Nb2 O8 V1 W1 (No. 35), neutral niobium-site vacancy (site 2 of 2), 24-atom cell / HSE06 hybrid DFT (remark: not the ground state) / net magnetic moment of the simulation cell (spin only): 3 μ_B / largest atomic spin magnetic moment: 1.328 μ_B